DFT results

According to DFT-r2SCAN, La3Mg3IrPd2 in P-62m has a real part of the dielectric function at 633 nm of -7.4 and an Im(ε) at 633 nm of 13.
According to DFT-r2SCAN, Au<sub>4</sub>Ca<sub>3</sub>In<sub>2</sub> in C2/m has a real part of the dielectric function at 633 nm of -2.8 and an Im(ε) at 633 nm of 14.
According to DFT-r2SCAN, AgPt<sub>2</sub>Sn in P4/mmm has a real part of the dielectric function at 633 nm of -0.64 and an Im(ε) at 633 nm of 20.
According to r2SCAN+rVV10, Au<sub>2</sub>BiSbSr<sub>2</sub> in P-6m2 has a real part of the dielectric function at 633 nm of 17 and an Im(ε) at 633 nm of 24.
According to DFT-r2SCAN, Ge<sub>2</sub>ThZn in I4/mmm has a real part of the dielectric function at 633 nm of 12 and an Im(ε) at 633 nm of 19.
At the DFT-r2SCAN level, CaMg<sub>13</sub> in Fm-3c shows a real part of the dielectric function at 633 nm of -27 and an Im(ε) at 633 nm of 14.
At the DFT-r2SCAN level, MgRuGa2 in P21/c shows a real part of the dielectric function at 633 nm of 5.2 and an Im(ε) at 633 nm of 19.
According to DFT-r2SCAN, Au<sub>8</sub>Sc in I4/mmm has a real part of the dielectric function at 633 nm of -9.1 and an Im(ε) at 633 nm of 9.5.
According to DFT-r2SCAN, MoZn<sub>6</sub> in Fm-3m has a real part of the dielectric function at 633 nm of 13 and an Im(ε) at 633 nm of 14.
According to DFT-r2SCAN, Au<sub>2</sub>RhZn<sub>4</sub> in I4/mmm has a real part of the dielectric function at 633 nm of -15 and an Im(ε) at 633 nm of 7.8.
According to DFT-r2SCAN, Al<sub>4</sub>BaLa in F-43m has a real part of the dielectric function at 633 nm of -5.0 and an Im(ε) at 633 nm of 19.
At the DFT-r2SCAN level, Cu<sub>2</sub>Pd<sub>5</sub>Y<sub>3</sub> in P4/mbm shows a real part of the dielectric function at 633 nm of -5.8 and an Im(ε) at 633 nm of 16.
At the DFT-r2SCAN level, AgGa<sub>3</sub>Y<sub>2</sub> in P6<sub>3</sub>/mmc shows a real part of the dielectric function at 633 nm of -2.1 and an Im(ε) at 633 nm of 17.
According to r2SCAN+rVV10, Ag<sub>4</sub>Sn<sub>3</sub>Te<sub>8</sub> in R-3m has a real part of the dielectric function at 633 nm of 9.5 and an Im(ε) at 633 nm of 6.7.
According to DFT-r2SCAN, Ca<sub>5</sub>Mg in P4/mmm has a real part of the dielectric function at 633 nm of -8.7 and an Im(ε) at 633 nm of 4.1.
At the DFT-r2SCAN level, Al<sub>2</sub>GaIr<sub>3</sub> in P4/mmm shows a real part of the dielectric function at 633 nm of 2.5 and an Im(ε) at 633 nm of 15.
At the DFT-r2SCAN level, RhZn2In in I-4m2 shows a real part of the dielectric function at 633 nm of 6.3 and an Im(ε) at 633 nm of 17.
At the DFT-r2SCAN level, AcB<sub>2</sub>CoFe in I-4m2 shows a real part of the dielectric function at 633 nm of 1.8 and an Im(ε) at 633 nm of 16.
According to DFT-r2SCAN, Cu<sub>2</sub>MgPd<sub>9</sub> in P4/mmm has a real part of the dielectric function at 633 nm of -13 and an Im(ε) at 633 nm of 18.
According to DFT-r2SCAN, Ag<sub>2</sub>As<sub>2</sub>Pd<sub>3</sub> in C2/m has a real part of the dielectric function at 633 nm of -6.1 and an Im(ε) at 633 nm of 15.
At the DFT-r2SCAN level, Au<sub>3</sub>Bi<sub>2</sub>Ga in Imm2 shows a real part of the dielectric function at 633 nm of -23 and an Im(ε) at 633 nm of 29.
According to DFT-r2SCAN, CoPPd<sub>5</sub> in P4/mmm has a real part of the dielectric function at 633 nm of -2.8 and an Im(ε) at 633 nm of 24.
At the DFT-r2SCAN level, AsCaNi in P-6m2 shows a real part of the dielectric function at 633 nm of -2.0 and an Im(ε) at 633 nm of 7.3.
At the DFT-r2SCAN level, Au<sub>4</sub>InSc<sub>2</sub>Y in R-3m shows a real part of the dielectric function at 633 nm of -7.7 and an Im(ε) at 633 nm of 18.
According to DFT-r2SCAN, BRh<sub>6</sub>Zn<sub>5</sub> in Immm has a real part of the dielectric function at 633 nm of 0.14 and an Im(ε) at 633 nm of 15.
At the DFT-r2SCAN level, Cr<sub>4</sub>FeNiS<sub>8</sub> in F-43m shows a real part of the dielectric function at 633 nm of 8.2 and an Im(ε) at 633 nm of 8.4.
According to DFT-r2SCAN, BaNi<sub>3</sub>P<sub>3</sub> in Pm-3n has a real part of the dielectric function at 633 nm of -13 and an Im(ε) at 633 nm of 10.
At the DFT-r2SCAN level, Mg5AgAu2In2 in P4/mbm shows a real part of the dielectric function at 633 nm of -27 and an Im(ε) at 633 nm of 12.
At the DFT-r2SCAN level, ScZrPdIn in P4mm shows a real part of the dielectric function at 633 nm of 0.56 and an Im(ε) at 633 nm of 19.
According to DFT-r2SCAN, O<sub>2</sub>Ta in I4<sub>1</sub>/amd has a real part of the dielectric function at 633 nm of 0.76 and an Im(ε) at 633 nm of 1.6.
At the DFT-r2SCAN level, Ir<sub>2</sub>PtW in Ama2 shows a real part of the dielectric function at 633 nm of 15 and an Im(ε) at 633 nm of 32.
At the DFT-r2SCAN level, Ni<sub>2</sub>Ti<sub>3</sub>Zn<sub>3</sub> in P-62m shows a real part of the dielectric function at 633 nm of -3.2 and an Im(ε) at 633 nm of 23.